First-principles data

When C on N's site in w-BN in P63mc is calculated with r2SCAN with HSE06 band edges, the transition level ε(0/-1) measured from the VBM is 1.18 eV and the transition level ε(0/-1) measured down from the CBM is 5.36 eV.

We ran r2SCAN+rVV10 on a substitutionally disordered alloy of InAs₁₋ₓSbₓ (x = 0.889) in F-43m and found that its average In–As bond length is 2.67 angstrom and its average In–Sb bond length is 2.82 angstrom.

We ran r2SCAN+rVV10 on a neutral Te vacancy in Sn3GeTe4 in R3m (site 9b at 0.16 0.84 0.52, Te-rich) and found that its change in total magnetic moment is 0.0 μ_B.

We ran r²SCAN on a self-localized hole in orthorhombic CaZrO₃ in Pnma and found that its trapping energy is 0.69 eV, its level energy relative to the VBM (E − E_VBM) is 1.87 eV, its distortion energy E_dist is 1.18 eV and its activation energy for hopping is 0.26 eV.

When Li on Mg's site in MgCdSn2As4 in I-4 is calculated with r2SCAN+rVV10 with HSE06 band edges, the transition level ε(0/-1) measured from the VBM is 0.02 eV and the transition level ε(0/-1) measured down from the CBM is 0.82 eV.

When the (101) surface of Be2SnGeP4 in I-4 (ending in half a plane of Be over P) is calculated with r²SCAN, the mean surface excess energy per unit area is 1.20 J m⁻² and the mean direction-averaged surface stress (tensile positive) is 1.2 N/m.

When the (10-1) surface plane of C₁₇H₉Cl₂NO₃Pb in P-1 (terminated by HCl (out of C₂OH₂Cl), with H (out of CH₂), CH (out of CH₂), C₂OH (out of C₂OH₂Cl) and C beneath) is calculated with r2SCAN+rVV10, the mean of the two principal surface stresses (tension positive) is 0.1 N/m.

When the point defect Mgᵢ in CaMg₂As₂ in P-3m1 (in the growth that favours it most) is calculated with r2SCAN with HSE06 band edges (remark: further charges may be stable), the defect formation energy at mid-gap is 1.39 eV.

We ran r2SCAN+U on a substitutionally disordered alloy of YₓLa₁₋ₓCoO₃ (x = 0.25) in Pnma and found that its ΔHf is -2.54 eV atom⁻¹.

When the (100) surface plane of Sr₂MgBiSb in Cmc2₁ (Sr₂MgBiSb-terminated, with Sr₂MgBiSb beneath, from the bulk band edges) is calculated with HSE06, the IP is 4.05 eV.

We ran HSE06 on the point defect Zn(Cu) in cuprite Cu₂O (remark: shallow levels aren't counted) and found that its highest thermodynamically stable charge state is 1 e and its minimum stable charge is -1 e.

We ran r2SCAN+rVV10 on the (110) surface of Sr4Bi3 in I-43d (ending in half a plane of Sr over Bi) and found that its displacement of surface strontium atoms away from the middle of the slab is -0.41 angstrom.

When the point defect C(O) in Li₂HfO₃ in C2/c (site 8f at 0.23 0.42 0.51) is calculated with HSE06 (remark: further charges may be stable), the transition level ε(+4/0) measured from the VBM is 2.88 eV, the transition level ε(+4/0) measured down from the CBM is 3.14 eV, the transition level ε(0/-1) measured from the VBM is 3.37 eV, the transition level ε(0/-1) measured down from the CBM is 2.65 eV, the transition level ε(-1/-2) measured from the VBM is 3.63 eV and the transition level ε(-1/-2) measured down from the CBM is 2.39 eV.

We ran r2SCAN+rVV10 on the (001) surface plane of Y₆RuI₁₀ in P-1 (I-terminated, with I and I beneath) and found that its mean of the two principal surface stresses (tension positive) is 0.0 N/m.

When the (101) surface plane of TmFe₂Si₂ in I4/mmm (Tm-terminated, with Fe beneath) is calculated with r²SCAN, the work function φ is 2.67 eV.

We ran HSE06 on the (001) surface of SrSi2B2O8 in Pnma (ending in 2 O over SrB2O, from the bulk band edges) and found that its IP is 8.16 eV.

We ran r2SCAN+rVV10 with HSE06 band edges on the point defect Zn(Cd) in ordered Cd₀.₇₅Zn₀.₂₅Te in I-42m (site 4d at 0 0.5 0.25, in the growth that favours it most) and found that its formation energy in the 0 charge state with the Fermi level at the valence band maximum is 0.04 eV.

We ran r²SCAN on the (V(Al) + C(As)) complex in B3 AlAs (remark: C_As–v_Al(0) can rearrange into a lower defect; C_As–v_Al can rearrange into a lower defect; v_Al(+1) can rearrange into a lower defect; v_Al can rearrange into a lower defect) and found that its pair binding energy for C(As)[-1] + V(Al)[+1] ⇌ (C(As)–V(Al))[0] (isolated defects minus complex) is -0.03 eV.

We ran r²SCAN on the (010) surface plane of VS in Cmcm (S-terminated, with 2 V beneath) and found that its displacement of surface sulfur atoms away from the middle of the slab is 0.00 angstrom.

When the (001) surface of ScGe2 in Cmcm (ending in ScGe2 over ScGe2) is calculated with r²SCAN, the surface energy σ is 1.24 J m⁻².

When Nb on Ti's site in Hf2TiS6 in C2/m is calculated with HSE06, the transition level ε(+1/0) measured from the VBM is 0.89 eV, the transition level ε(+1/0) measured down from the CBM is 0.42 eV, the transition level ε(0/-1) measured from the VBM is 1.20 eV and the transition level ε(0/-1) measured down from the CBM is 0.11 eV.

When dilute-limit P incorporation in Co₃Ga₂Ge in Cmmm is calculated with r²SCAN (remark: it replaces Ge), the ΔH_sol at saturation is 0.69 eV and the relaxation volume ΔV_rel is -2.0 Å³ per solute atom.

We ran r2SCAN+rVV10 on the neutral point defect V(Zr) in Zr₅Te₆ in P-3m1 (site 6g at 0.3 0 0, Zr-rich) and found that its formation energy is 1.18 eV.

We ran r²SCAN on the (110) surface plane of Ca₂HfO₄ in Pbam (Ca-terminated, with O beneath) and found that its displacement of surface calcium atoms away from the middle of the slab is -0.28 angstrom.